DFT results

crystal, system, functional, remark, result
N on O's site in amorphous InGaZnO4 of low density (5.53 g/cm³), "at an O site originally bonded to Ga at 1.85 Å, Zn at 1.87 Å, Zn at 1.97 Å", HSE06 hybrid DFT, "a learned potential made the glass; not checked against measurements, and a related check on crystals missed; a single hole may be bound too weakly; one site in one model", (+/0) defect level below the bottom of the conduction band 0.95 eV; (0/−) defect level below the bottom of the conduction band -0.04 eV; (+/0) defect level above the top of the valence band 1.66 eV; (0/−) defect level above the top of the valence band 2.65 eV
self-trapped holes (a peroxide at charge +2) in amorphous Ga2O3, "on atoms within a few Å of an O site at the top of the valence band, originally bonded to Ga at 1.80 Å, Ga at 1.87 Å, Ga at 2.13 Å", HSE06 (relaxed in HSE06), "a learned potential made the glass; not checked against measurements, and a related check on crystals missed; one site in one model", (2+/0) defect level below the bottom of the conduction band 2.68 eV; (2+/+) defect level below the bottom of the conduction band 2.25 eV; (+/0) defect level below the bottom of the conduction band 3.12 eV; (2+/0) defect level above the top of the valence band 1.02 eV; (2+/+) defect level above the top of the valence band 1.46 eV; (+/0) defect level above the top of the valence band 0.59 eV
substitutional nitrogen impurity (N_O) in amorphous In-Ga-Zn-O of composition In:Ga:Zn = 1:4:1, "at an O site originally bonded to Ga at 1.80 Å, Ga at 1.81 Å, Ga at 2.03 Å", r2SCAN meta-GGA, "a learned potential made the glass; not checked against measurements, and a related check on crystals missed; the RPA puts such levels lower in energy; one site in one model; includes a lasting rearrangement of the glass", (+/−) defect level below the bottom of the conduction band 0.46 eV
N on O's site in amorphous In-Ga oxide (In:Ga = 1:5), "at an O site originally bonded to Ga at 1.80 Å, Ga at 1.85 Å, Ga at 1.95 Å", DD-PBE0, "a learned potential made the glass; not checked against measurements, and a related check on crystals missed; a single hole may be bound too weakly; one site in one model", (+/0) defect level below the bottom of the conduction band 2.51 eV; (0/−) defect level below the bottom of the conduction band 1.31 eV; (+/0) defect level above the top of the valence band 1.86 eV; (0/−) defect level above the top of the valence band 3.07 eV